Computed values

We ran r²SCAN with independent particles and HSE06's gap on BaSn₂Te₂S (space group #6) (gap: HSE06, wavelength: 589, thickness: 500) and found that its spread of the onset of absorption between polarisations is 0.44 eV, its absorption coefficient at 589 nm is 88.47 per μm, its limiting solar efficiency of a film 500 nm thick is 23.7 % and its electronic permittivity by independent particles is 18.92.